Calculated properties

1T-SiTe2 (P-3m1, No. 164) by LDA -> average volume per atom 26.9 Å3/atom
Ag2HgSnS2Te2 (C2), In substituting for Hg, 1 in 4 by HSE06 -> substitution energy -0.08 eV
NaO (Immm), (010) surface, 14.5 Å film by PBEsol -> electron affinity 2.21 eV
HfTiMoNi(110) surface (F-43m, No. 216), film 4.4 angstroms in thickness by MACE-MPA-0 (machine-learned potential) -> surface formation energy 1.81 J/m²
Cu2HgSiS2Se2 (Fmm2, No. 42) by r²SCAN -> cell length a 7.920 Å, unit cell dimension b 7.962 Å, lattice parameter c 10.57 Å, mass per unit volume 5.756 g/cc, average nearest-neighbor distance 2.282 Å, smallest interatomic separation 2.153 Å
ScMnGe (I4/mmm), (001) surface, 13.4 Å film by PBEsol -> surface formation energy 0.96 J/m²
As2Se3 (C2/m, No. 12), W substituting for As (W_{As}) (3-fold site), sublattice concentration 1/12 by HSE06 (remark: doubtful: it includes the strain energy of another functional's geometry) -> substitution energy 1.11 eV
TaSiP (P4/nmm) by PET-OMat-S (machine-learned potential) -> lowest zone-center optical phonon frequency (negative if imaginary) 117.7 cm⁻¹
ScMnAlS4 (Imma), neutral Sc-on-Mn antisite, 28-atom cell by r²SCAN -> mean radial displacement of the defect's first coordination shell (positive outward) 0.006 Å, maximum atomic displacement in the host lattice 0.050 Å
Co4NiAl5 (P4/mmm, No. 123) by MACE-MPA-0 (machine-learned potential) (remark: without LO-TO splitting) -> highest phonon wavenumber at q = 0 (without LO–TO splitting) 366 cm⁻¹
PtAu3 (R-3m, No. 166) by r²SCAN -> average volume per atom 16.9 Å3/atom
Pb4Sn4Se2Te3S3 (C2/m, No. 12) by PET-OMAD-S (machine-learned potential) (remark: doubtful: the cell and its end members may not have kept one structure) -> mixing enthalpy with respect to Cmmm Pb2Sn2SeTe3 and Cmmm Pb2Sn2SeS3 17.05 meV atom⁻¹
Rb2LiVS4 (Fddd), (010) surface, 13.0 Å film by LDA -> ionization potential 4.96 eV
MgVO3 (Cmcm, No. 63), Sb substituting for vanadium (Sb_{V}), sublattice concentration 1/6 by HSE06 (remark: doubtful) -> theoretical largest energy gap near the Fermi level 1.479 eV
La2FeSnO6 (R-3), (11-20) surface, 11.6 Å film by r2SCAN+rVV10 (remark: not the ground state) -> highest spin moment of any atom 3.992 μB
Ti3In(100) surface (I4/mmm, No. 139), film 8.0 angstroms in thickness by r2SCAN+rVV10 -> theoretical bandgap energy 0.00 eV
TaNbMoP3(010) surface (Cm, No. 8), film 4.9 angstroms in thickness by HSE06 -> work function 4.37 eV
Sr2MgAu4Si3 (P-4m2, No. 115), neutral Mg vacancy defect (Vac_{Mg}), cell size N_atoms = 40 by PBEsol -> electronic density of states near the Fermi level (within about 0.4 eV) 0.381 states/eV per atom
Cd2SSe (P-4m2, No. 115), P substituting for Se (P_{Se}), sublattice concentration 1/8 by r²SCAN -> cell length a 4.205 Å, lattice parameter c 12.14 Å, mean dopant–neighbour distance over the 4 closest atoms 2.519 Å, ΔV/V (per-atom volumes) -0.821 %
Ag8Sb (I4/mmm, No. 139) by MACE-MPA-0 (machine-learned potential) (remark: without LO-TO splitting) -> highest phonon wavenumber at q = 0 (without LO–TO splitting) 126 cm⁻¹
Sc2Mn3Al (R-3m, No. 166), Mg substituting for Sc (Mg_{Sc}), sublattice concentration 1/8 by PBEsol -> substitution energy 0.99 eV
TiSiO4 (P63mc), (10-10) surface, 4.8 Å film by rigid-ion Morse (force field) -> surface formation energy 1.28 J/m²
AlN (Fm-3m), Au substituting for Al, 1 in 16 by LDA+U -> net μ_spin per cell 1.999 μB, highest spin moment of any atom 0.727 μB
In4GaAl3P8 (Cm, No. 8), neutral P on the In site (P_{In}) (site 2 of 3), 32-atom cell, μi = μi(pure element) by PBEsol -> E_form 1.99 eV